DFT results

| Compound | Symmetry | Method | Remark | Mixing energy relative to InGaN$_2$ and InAlN$_2$ in the Cm structure [meV per atom] |
|---|---|---|---|---|
| In$_3$AlGa$_2$N$_6$ | Cm | r2SCAN | doubtful: it includes the strain energy of another functional's geometry | 6.029 |